Al2Ca4Si2O11 in C2 / DFT-r2SCAN / volume: 10.8 Å³ per atom
ScLiS2 in R-3m, neutral V_S, S-rich conditions / DFT-r2SCAN / defect formation energy: 4.46 eV
NbNiSi in Pnma, (011) surface / RPBE / adsorption energy of CO by RPBE: -1.67 eV
Zn2HgMgS4 in I-42m / DFT-r2SCAN / volume: 21.8 Å³ per atom
Ta4SiTe4(110) surface in Pbam / r²SCAN+rVV10 / work function: 4.87 eV
NbTi5C3 in C2/m / DFT-r2SCAN / energy of formation: -0.69 eV per atom
Zn(BF4)F in C2/c / r²SCAN+rVV10 / volume: 11.5 Å³ per atom
CaMgZnP2 in P3m1 / DFT-HSE06 / calculated least direct gap: 2.27 eV
MgBiO3 in R3 / r²SCAN+rVV10 / shear modulus: 60 GPa / Young's modulus: 155 GPa
V2KTe3(10-17) surface in R-3m / r²SCAN+rVV10 / surface energy: 0.55 J/m²
Sc3YO6 in P21/m, Na_i / the study of a defect (r²SCAN, against HSE06's band edges) / defect's formation energy in mid-gap, under the growth that favours it: 0.66 eV / interstitial's formation energy in mid-gap, from its element: 0.66 eV
Au8CuCs8I16Br7 in P1 / r²SCAN+rVV10 / net moment: 0.00 μB per atom